Task: estimate the r2SCAN+rVV10 result for a freestanding Hf<sub>0.5</sub>Zr<sub>0.5</sub>O<sub>2</sub> membrane with (101) faces and 6 cation layers, derived from the tetragonal P42/nmc polymorph (2 H<sub>2</sub>O adsorbed on each side of the slab per 45 Å² cell, Hf and Zr on alternating planes, indexed to a 3.6 × 3.6 × 5.2 Å bulk cell) (remark: not checked against measurements).
Answer: tensile surface stress along the 7.16 Å in-plane lattice vector (compression negative) 2.68 N/m, τ<sub>⊥</sub> (surface stress normal to the 7.16 Å cell edge, tension positive) 3.44 N/m and absolute in-plane shear surface stress parallel to the 7.16 Å cell edge 0.27 N/m